| Crystal | System | Method | Remark | Isotropic ⁶⁹Ga hyperfine coupling a [MHz] | Axial ⁶⁹Ga hyperfine coupling b (A∥ = a + 2b) [MHz] |
|---|---|---|---|---|---|
| α-GaN | V(Ga)–Sn(Ga), charge +1, spin 3/2, about Cs symmetry, nucleus: Ga with 4 N at 1.93 to 1.95 Å, 1.93 Å from the atom with the most spin, mean of 2 alike, the lower in isotropic coupling's size of 2 such | HSE06 | the ground state is unsure; the isotropic part lacks core polarization | -34.8 | 0.29 |
| β-Ga2O3 | V(Ga)–Ti(Ga), charge +1, spin 1/2, on the Ga site with 4 O at a mean 1.84 Å and the Ga site with 4 O at a mean 1.84 Å, about C2 symmetry, nucleus: Ga with 6 O at 1.91 to 2.09 Å, 4.48 Å from the atom with the most spin, mean of 2 alike | r²SCAN on HSE06 geometries | the ground state is unsure; may be spin-contaminated; the isotropic part lacks core polarization; in a test radical the isotropic part was over 25% off the all-electron value | 36.2 | -0.21 |